Crystal; Space group; Case; Functional; Remark; Result
Pd7BiAs2; I4/mmm; -; DFT-r2SCAN; -; "density 10.78 g/cm³; energy above competing phases 21 meV/atom; cohesive energy 4.01 eV/atom; states at Fermi level 0.51 per eV per atom"
strontium rhodium germanide SrRhGe2; Cmcm; -; DFT-r2SCAN; -; "spread of the superconducting gap over the Fermi surface in r2SCAN 36 %; coherence length without defects in r2SCAN 149 nm; London penetration depth without defects in r2SCAN 57 nm; product of λ and the phonons' mean square energy 133 meV²; logarithmic mean energy of the phonons that couple in r2SCAN 10.7 meV"
lithium zirconium tungsten oxide Li2ZrWO6; R3; (02-21) slab; DFT-r2SCAN; -; surface energy 1.33 J/m2
zinc-blende BSb; -; (210) slab; DFT-r2SCAN; may be polar; surface energy 1.31 J/m2
Ca2Pd2Sn intermetallic; C2/c; (110) slab; DFT-r2SCAN; -; surface energy 0.92 J/m2
silver magnesium gallium telluride AgMg2GaTe4; I-42m; -; AMSET without the carriers' screening of phonons (r2SCAN's bands fitted to HSE06's, with spin-orbit coupling); -; "share of polar phonons in the pure crystal's scattering of holes at 600 K 95 %; ratio of the best axis's peak power factor with holes at 600 K by AMSET to the worst axis's at that doping 1.1; peak power factor with holes at 600 K by AMSET along the best axis 11.0 μW/(cm K²); conductivity with 10¹⁹ holes per cm³ at 600 K by AMSET 22 S/cm; mobility with 10¹⁹ holes per cm³ at 600 K by AMSET 14 cm²/(V s)"
iron boride FeB2; Pnma; -; r2SCAN+rVV10; -; "density 6.08 g/cm³; energy above competing phases 32 meV/atom; cohesive energy 5.98 eV/atom"
Cu2InBSe4; I-4; -; DFT-HSE06; -; "calculated least direct gap 1.77 eV; density 5.67 g/cm³; energy above competing phases 24 meV/atom"